{"formula": "Hf4Ti3In2PbB6N2", "sg": "P3m1", "xc": "DFT-r2SCAN", "bulk elastic modulus [GPa]": 151}
{"formula": "Ni2BeGe", "sg": "Fm-3m, #225", "xc": "DFT-r2SCAN", "bulk elastic modulus [GPa]": 195}